At the r²SCAN level, Ir1 Mo1 Ti2(111) surface (space group #225) shows a γ_surf of 2.91 J/m2.